{"formula": "fluorinated monoclinic HfO2(-111), with 18.3 F per nm²", "case": "ligand transfer F* + BCl3 → Cl* + BFCl2, which hands Cl to a top Hf atom (originally bonded to 5 F and 3 O), 1.31 nm² cell", "xc": "rev-vdW-DF2//r2SCAN+rVV10", "remark": "r2SCAN+rVV10 missed its lab check on barriers; a lower path may exist; a surface atom is also pulled from its site; the product has a lower form; the starting site has a lower form; the surface is metastable, as it has a lower form", "highest overall barrier between any state and a later state, with the desorption step counted [eV]": 0.79}
{"formula": "Ru(0001) bearing 4.0 terrace Cl per nm²", "case": "etch step *RuO2 + *Cl → RuO2Cl(g) (the Ru is an adatom, and takes Cl from the terrace), 1.01 nm² surface cell", "xc": "rev-vdW-DF2//r2SCAN+rVV10", "remark": "not checked against measurements; a higher saddle may lie on the way; the open-shell product is less sure", "highest overall barrier between any state and a later state, with the desorption step counted [eV]": 4.89}
{"formula": "Re(0001) bearing 3.8 terrace F per nm²", "case": "etch step *ReF5 + *F → ReF6(g) (the Re is an adatom, and takes F from the terrace), 1.05 nm² surface cell", "xc": "r2SCAN+rVV10", "remark": "not checked against measurements; a higher saddle may lie on the way; the open-shell product is less sure", "highest overall barrier between any state and a later state, with the desorption step counted [eV]": 3.69}
{"formula": "Rh(111) bearing 4.0 terrace F per nm²", "case": "etch step *RhF3 + *F → RhF4(g) (the Rh is an adatom, and takes F from the terrace), 0.99 nm² surface cell", "xc": "r2SCAN+rVV10", "remark": "not checked against measurements; a higher saddle may lie on the way; r2SCAN+rVV10's magnetism here may be an artefact; the open-shell product is less sure", "highest overall barrier between any state and a later state, with the desorption step counted [eV]": 4.20}
{"formula": "hydroxylated α-cristobalite SiO₂(101) (4.9 OH/nm², single silanols)", "case": "etch step (*O)2Si(OH)2 + H2O(g) + NH3(g) → (*O)Si(OH)3 + *OH + NH3(g) (H2O breaking the Si-O back bond, with NH3 as the proton's relay; once the site has reacted with 1 H2O), 1.63 nm² surface cell", "xc": "r2SCAN+rVV10", "remark": "this method missed its lab check on barriers; a better way to the gas may need less; a higher saddle may lie on the way; the saddle covers only a later part of the step", "maximum energy increase from any state to any later state along the reaction path, counting desorption [eV]": 1.24}
{"formula": "H ingress at the Si-terminated (111) face of NiSi₂", "case": "adsorbed hydrogen at 9.8 atoms per nm² (5 per cell), only the most loosely bound atom leaving the adlayer, from its most favorable surface site to its most favorable site at most 2.58 Å below the surface", "xc": "r2SCAN+rVV10 on rescaled rev-vdW-DF2 geometries", "remark": "not checked against measurements", "overall activation energy (no ZPE) [eV]": 1.52}
{"formula": "C penetration into Al₃Sc(111) (Al/Sc termination)", "case": "1.1 C/nm², most stable surface site → most stable subsurface site within the top 2.15 Å", "xc": "RPBE on rescaled rev-vdW-DF2 geometries", "remark": "not checked against measurements", "overall activation energy (no ZPE) [eV]": 0.74}
{"formula": "near-surface N out-diffusion in Ir(111)", "case": "1.7 N nm⁻², initial state: lowest-energy site 2.15–4.3 Å deep, final state: lowest-energy site ≤ 2.15 Å deep", "xc": "BEEF-vdW on rescaled rev-vdW-DF2 geometries", "overall activation energy (no ZPE) [eV]": 2.20}
{"formula": "outward O diffusion at the Si-terminated (112) surface of tetragonal WSi₂", "case": "1.2 O/nm², subsurface (≤ 2.15 Å deep) → surface, most stable site of each", "xc": "BEEF-vdW on rescaled rev-vdW-DF2 geometries", "remark": "not checked against measurements; a host atom moved far off its site", "overall activation energy (no ZPE) [eV]": 0.01}
{"formula": "Ge(100)-(2×1), with one H on each dimer atom", "case": "etch step (*Ge)GeF3 + HCl(g) → *GeH + GeClF3(g) (HCl breaking the last Ge-Ge back bond; once the site has reacted with 2 HF), 1.28 nm² cell", "xc": "HSE06-D3(BJ)//r2SCAN+rVV10", "remark": "r2SCAN+rVV10 missed its lab check on barriers; a better way to the gas may need less; other bonds change too", "maximum energy increase from any state to any later state along the reaction path, counting desorption [eV]": 1.85}
{"formula": "near-surface C out-diffusion in Pd(100)", "case": "1.6 C/nm², subsurface (≤ 2.15 Å deep) → surface, most stable site of each", "xc": "rev-vdW-DF2", "overall activation energy (no ZPE) [eV]": 0.82, "change in the energy barrier on including zero-point energy [eV]": -0.02, "ν_0(300 °C) [s⁻¹]": 7.4e+12}
{"formula": "fluorinated β-Ga2O3(010), with 11.6 F per nm²", "case": "ligand transfer F* + NbCl5 → Cl* + NbFCl4, which hands Cl to a top Ga atom (originally bonded to 3 F and 2 O), 1.37 nm² cell", "xc": "ωB97M-V//r2SCAN+rVV10", "remark": "r2SCAN+rVV10 missed its lab check on barriers; a higher saddle may lie on the way; a lower path may exist; the ligand ends on another atom; the surface is metastable, as it has a lower form", "highest overall barrier between any state and a later state, with the desorption step counted [eV]": 1.36}